We ran RPBE on dangling bond on a silicon atom with two nitrogen and one oxygen nearest neighbors, in the vicinity of the Si₂N₂O/Si(001) interface (3.4 Å into the amorphous Si2N2O from interface 2, total charge 0, reaction: Si-F + H2O → Si-OH + HF) (remark: one path at one site in one model; the end differs between HSE06 and r2SCAN; not checked against measurements) and found that its EFS relative to isolated neutral passivated site + H₂O(g) is 2.62 eV.
We ran r²SCAN+rVV10 on a Si DB backed by three O atoms near the Si₀.₇₅Ge₀.₂₅(001)/SiO₂ interface, Si₀.₇₅Ge₀.₂₅ strained to Si (3.6 Å into the amorphous SiO2 from interface 2, total charge 0, reaction: Si-H + H2O → Si-OH + H2) (remark: one path at one site in one model; the products have a lower arrangement; not checked against measurements) and found that its EFS relative to isolated neutral passivated site + H₂O(g) is -0.97 eV.
When a Ge dangling bond back-bonded to three Ge atoms near the GeO₂/Ge(001) interface (0.9 Å into the Ge from interface 1, total charge 0, reaction: Ge-H + H2O → Ge-OH + H2) is calculated with r²SCAN+rVV10 (remark: one path at one site in one model; the products have a lower arrangement; not checked against measurements), the EFS relative to isolated neutral passivated site + H₂O(g) is 0.64 eV.
When a Si dangling bond (backed by three Si, a model of the Pb1 centre) near the interface of Si₄O₅N₂/Si(001) interface (1.0 Å into the Si from interface 2, total charge 0, reaction: Si-H + H2O → Si-OH + H2) is calculated with HISS (remark: one path at one site in one model; the bonds that change differ from those named; the products have a lower arrangement; not checked against measurements), the EFS relative to isolated neutral passivated site + H₂O(g) is 0.59 eV.
We ran HISS on an undercoordinated Si atom with three O neighbours near the interface of 4H-SiC/SiO₂ on the polar faces of the 4H-SiC (4.6 Å into the amorphous SiO2 from interface 1, the Si face, (0001), of 4H-SiC against SiO2, total charge 0, reaction: Si-Cl + H2O → Si-OH + HCl) (remark: one path at one site in one model; the bonds that change differ from those named; an end point may not be fully relaxed; the path dips below its end; the products have a lower arrangement; not checked against measurements) and found that its EFS relative to isolated neutral passivated site + H₂O(g) is -0.07 eV.
We ran RPBE on a Si DB (back bonds: 2 Ge, 1 O) near the HfO₂/SiO₂/Si₀.₇₅Ge₀.₂₅(001) interface (Si₀.₇₅Ge₀.₂₅ pseudomorphic to Si) (0.4 Å into the Si0.75Ge0.25 from interface 4, the lower (001) face of Si0.75Ge0.25 against SiO2, total charge 0, reaction: Si-H + H2O → Si-OH + H2) (remark: one path at one site in one model; the products have a lower arrangement; not checked against measurements) and found that its EFS relative to isolated neutral passivated site + H₂O(g) is 0.24 eV.
When a Si dangling bond (backed by two O and one Si) near the interface of SiO2 on Si(110) (1.4 Å into the amorphous SiO2 from interface 1, total charge 0, reaction: Si-H + H2O → Si-OH + H2) is calculated with HSE06 (remark: one path at one site in one model; the products have a lower arrangement; not checked against measurements), the EFS relative to isolated neutral passivated site + H₂O(g) is -0.26 eV.
We ran r2SCAN on a near-interface Ga dangling bond with three N back-bonds at SiO₂ on both polar faces of GaN (0.7 Å into the GaN from interface 1, the Ga face, (0001), of GaN against SiO2, total charge 0, reaction: Ga-H + H2O → Ga-OH + H2) (remark: one path at one site in one model; an end point may not be fully relaxed; the path dips below its end; not checked against measurements) and found that its EFS relative to isolated neutral passivated site + H₂O(g) is 0.38 eV.
We ran r2SCAN on Si DB with Si_2O backbonding near the interface of HfO₂/SiO₂/Si(001) (0.5 Å into the Si from interface 4, the lower (001) face of Si against SiO2, total charge 0, reaction: Si-H + H2O → Si-OH + H2) (remark: one path at one site in one model; the products have a lower arrangement; not checked against measurements) and found that its EFS relative to isolated neutral passivated site + H₂O(g) is -0.36 eV.